Task: estimate the DFT-PBEsol result for Ag4 Ba1 S4 Sr1 (C2/m, #12).
Answer: formation energy -0.92 eV/atom